Computed values

Calculations on tetragonal Be2Pt2Li in I4/mmm with DFT (r2SCAN) yield a heat of formation of -0.51 eV atom⁻¹.
Calculations on tetragonal AlBe2PN4 in P-4m2 with hybrid DFT (HSE06) yield a heat of formation of -0.91 eV atom⁻¹.